Formula  System  Theory  Remark  Harmonic wavenumber (intensity-weighted mean) [cm-1]
(101)-oriented alpha-cristobalite SiO₂ with 4.9 Q3 Si-OH surface sites per nm²  band of the antisymmetric Si-O stretch of O bonded to C and Si (mixed with the skeletal bend at Si bonded to C and three O; 2 modes per cell) at the reacting site after the step O-H* + Si(nPr)(OMe)3 → O-Si(nPr)(OMe)2* + MeOH, cell area 1.6 nm²  PBEsol  such values missed their lab check in r2SCAN+rVV10; the product may have lower forms  787